fivefold-coordinated site on the α-AlF3 (01-12) surface, reaction Al* + 3 F* + pyridine(g) → Al vacancy + AlF3(py)(g) (py = pyridine) at a top Al atom (originally bonded to 5 F), surface unit cell of 1.92 nm²; rev-vdW-DF2//r²SCAN+rVV10 (remark: not checked against measurements); ΔE_rxn per atom removed (overall reaction) 2.92 eV